Calculated properties

formula, symmetry, system, theory, remark, result
monoclinic CoPt₃SiGe₃, "Pm, monoclinic", in the CoNi₃SiGe₃ lattice, AM05, -, N(E) within ~0.2 eV of E_F 0.234 states/eV per atom
trigonal W₂ZrS₆, "P3m1, trigonal", -0.5% (0001) biaxial strain, GFN1-xTB (tight binding), -, N(E) within ~0.2 eV of E_F 0.141 states/eV per atom; ΔE vs. the undeformed cell 0.585 meV atom⁻¹; mean in-plane stress σ_∥ (positive = tensile) -1.068 GPa
rock-salt lanthanum monoarsenide, -, -, DFT (PBE), doubtful, N(E) within ~0.2 eV of E_F 0.090 states/eV per atom
WReO6, P4/mmm, -3% biaxial strain in the (110) plane, WC, -, N(E) within ~0.2 eV of E_F 0.151 states/eV per atom; ΔE vs. the undeformed cell 37.73 meV atom⁻¹; mean in-plane stress σ_∥ (positive = tensile) -15.56 GPa
monoclinic CaZrPd₄P₄, "C2/m, monoclinic", -1% (100) biaxial strain, LAK, -, N(E) within ~0.2 eV of E_F 0.304 states/eV per atom
Nb2CIn MAX phase, P63/mmc, -, r2SCAN+SOC, -, N(E) within ~0.2 eV of E_F 0.435 states/eV per atom
rutile NbO2, P42/mnm, -, DFT (PBEsol), -, N(E) within ~0.2 eV of E_F 0.521 states/eV per atom
RhSn, P213, -, rSCAN, doubtful, N(E) within ~0.2 eV of E_F 0.229 states/eV per atom
MoReS₄, -, "two-dimensional crystal, in-plane ε_xx = ε_yy = +1.5%", DFT (PBE), -, N(E) within ~0.2 eV of E_F 0.592 states/eV per atom; ΔE vs. the undeformed cell 3.444 meV atom⁻¹; avg. in-plane σ_2D (tension > 0) 1.044 N/m
rhombohedral ZrWN₂, "R-3m, rhombohedral", -, DFT (PBEsol), -, N(E) within ~0.2 eV of E_F 0.454 states/eV per atom
HfTiGe2Si2, F222, +1.6% biaxial strain in the (010) plane, DFT (PBE), -, N(E) within ~0.2 eV of E_F 0.368 states/eV per atom; ΔE vs. the undeformed cell 8.677 meV atom⁻¹; mean in-plane stress σ_∥ (positive = tensile) 5.378 GPa
hexagonal ordered Ta₀.₅Nb₀.₅P, "P-6m2, hexagonal", -, DFT (PBE), -, N(E) within ~0.2 eV of E_F 0.187 states/eV per atom; Fermi-surface average of v_F 3.297 10⁵ m/s; VRH shear modulus G 121.4 GPa; E_VRH 301.0 GPa; C11 279.5 GPa; C12 112.6 GPa